Simulation summary

amorphous HfO2 with 6.7 OH per nm², (cyclopentadienyl)tris(dimethylamido)hafnium adsorbed on a full inhibitor layer of 1-octanethiol (bound by OctSH + OH* → C8H17S* + H2O; 4.2 per nm²), less one molecule per cell,, 1.19 nm² cell by transition-state theory on HSE06-D3(BJ)//r2SCAN+rVV10 (remark: not checked against measurements; one patch of a glass that a learned potential made; with estimated vibrations) => Arrhenius activation energy for molecular desorption (250 °C) 0.75 eV, decadic logarithm of the molecular desorption rate constant in s⁻¹ at 150 °C 10.1, decadic logarithm of the molecular desorption rate constant in s⁻¹ at 250 °C 11.9, decadic logarithm of the molecular desorption rate constant in s⁻¹ at 350 °C 13.0